First-principles data

monoclinic NiHgGe2O6 [#15] by r²SCAN+U -> electron density-of-states effective mass 0.34 m_0, N_c at room temperature 5e+18 per cm³, energy separation to the next conduction band of the same spin 2.14 eV, hole effective mass 5.3 m_0, density of states effective mass of holes 8.1 m_0, hole effective density of states (Nv) at room temperature 5.7e+20 per cm³
LaPd6Al [P4/mmm] by r2SCAN -> formation enthalpy -0.69 eV per atom
K2BaSrI6 [R3] by r²SCAN+rVV10 -> formation enthalpy -1.84 eV per atom
tetragonal AgPt3La2Ge4 [#115] by r2SCAN -> real permittivity ε′ at 633 nm -0.81, ε_2 at 633 nm 12